DFT results

[AM05] La3SnSb2 (space group Immm, orthorhombic), (010) slab, 9.7 Å film: work function = 3.67 eV
[r2SCAN meta-GGA] YV2Al4 (space group I4/mmm, tetragonal), neutral Y vacancy, 28-atom cell, from the pure elements: formation enthalpy = 2.72 eV
[DFT (PBEsol)] Al4P3As (space group P3m1, trigonal), (11-20) slab, 9.7 Å film: E_surf = 0.84 J/m^2
[r2SCAN meta-GGA] MoPd2 (space group R-3m, rhombohedral): calculated VBM–CBM gap = 0.00 eV
[DFT (PBEsol)] Ga5Ge (space group Cmmm), (010) surface, 6.0 Å film: E_surf = 0.67 J/m^2
[DFT-LDA] GeSi13C2 (space group Cm), neutral O interstitial, 32-atom cell, from the pure elements (remark: doubtful: it includes the strain energy of another functional's geometry): formation enthalpy = -3.75 eV
[DFT (PBEsol)] TbNiAl2 (space group Cmcm), (001) surface, 10.3 Å film: E_surf = 1.82 J/m^2
[N12] Nb4VGe3 (space group I4/mcm, tetragonal), (101) slab, 11.2 Å film (remark: doubtful: it includes the strain energy of another functional's geometry): E_surf = 2.30 J/m^2
[DFT-LDA] Sr3Cd2P4 (space group C2/m, monoclinic), Si-for-P substitution (8-fold site), 1 in 16: calculated occupied-unoccupied gap = 0.000 eV
[r2SCAN meta-GGA] Sr2Zn4GeSi3 (space group P-4m2): density of electronic states g(E) within roughly 0.4 eV on either side of the Fermi level = 0.201 states/eV per atom
[DFT (PBEsol)] In5NP2As2 (space group Cm) (remark: without LO-TO splitting): highest optical phonon frequency at Γ = 493 cm-1
[r²SCAN+rVV10] Sc3CoIn2 (space group P4/mmm, tetragonal), neutral Sc vacancy (12-fold site), 24-atom cell, from the pure elements (remark: doubtful): formation enthalpy = 1.73 eV
[HSE06 hybrid DFT] Ag2Zn3Ga2 (space group C2/m, monoclinic), (001) slab, 13.0 Å film: work function = 4.42 eV
[PBEsol+D3(BJ)] Rb3Te2Se (space group P3) (remark: doubtful: it includes the strain energy of another functional's geometry): enthalpy of mixing ΔH_mix from the P-62m end members RbSe and RbTe = 6.806 meV atom⁻¹
[r2SCAN meta-GGA] La5As2P2Sb (space group C2/m, monoclinic): density of electronic states g(E) within roughly 0.4 eV on either side of the Fermi level = 0.144 states/eV per atom
[r²SCAN+D3(BJ)] MgV2HfO6 (space group R3, rhombohedral), Ta-for-Hf substitution, 1 in 4: total spin moment per cell = 17 μB, maximum site-projected spin moment = 1.789 μB
[r2SCAN meta-GGA] TiIrAu, film, in (100) orientation,, about 13 Å thick (on the ordered crystal's own axes): calculated VBM–CBM gap = 0.00 eV
[PBEsol+DMFT] Mn2ZnO6 (space group P-31m, trigonal), (10-10) slab, 12.4 Å film: largest lasting magnetic moment of any d shell in the paramagnetic regime = 2.805 μB, highest instantaneous on-site magnetic moment of the d electrons = 3.044 μB
[optB88-vdW] chromium triiodide (space group P-31m, trigonal), neutral I vacancy, 24-atom cell, Cr-rich (remark: doubtful: it includes the strain energy of another functional's geometry): formation enthalpy = 1.10 eV
[r2SCAN meta-GGA] Sr3Au2Ge2 (space group C2/m, monoclinic), (001) slab, 21.7 Å film: E_surf = 0.82 J/m^2
[DFT (PBEsol)] Hf2Zr2TiN5 (space group I4mm, tetragonal): formation energy per atom = -1.88 eV/atom
[HSE06 hybrid DFT] Li5CuO4, film, in (100) orientation,, about 10 Å thick (on the ordered crystal's own axes), with K for the outermost Li: electron affinity χ = 0.63 eV
[BEEF-vdW] RbLuO2 (space group P63/mmc, hexagonal): electron effective mass m* = 0.39 m₀
[PET-OMat-S+D3(BJ) (machine-learned potential)] SnSTe (space group P21/c, monoclinic): cell volume per atom = 31.2 Å^3/atom